Computed values

DFT-r2SCAN run on Pt substituting for Ti at the interface between C49-TiSi2(010) and Si0.5Ge0.5(001), 1.62×10¹⁴ per cm² (remark: another sort of site lies lower; the Fermi level reaches a band edge; an idealized interface; this method failed its lab check) finished: Φ_Bn = 0.55 eV, p-type Schottky barrier height = 0.04 eV